Computed values

Si(nPr)(OMe)3 adsorbed on TiN(111), with a full layer of O in the places of the next N, molecularly adsorbed at 0.68 per nm² / rev-vdW-DF2 (remark: an idealized termination; a bond of the surface opens) / shortest interfacial O-Ti bond, adsorbate O to substrate Ti 2.17 Å
atomic O adsorbed on chlorinated rutile TiO2(110), with 2.6 terminal Cl and 2.6 bridging Cl per nm², adsorbate surface density 0.87 × 10¹⁸ m⁻² / r2SCAN+rVV10 (remark: a bond of the surface opens) / shortest interfacial O-Ti bond, adsorbate O to substrate Ti 1.79 Å
tBuOH adsorbed on bare C54-TiSi2(001), molecularly adsorbed at 0.64 per nm² / rev-vdW-DF2 (remark: the thin slab distorts; the surface is metastable, as it has a lower form) / shortest interfacial O-Ti bond, adsorbate O to substrate Ti 2.16 Å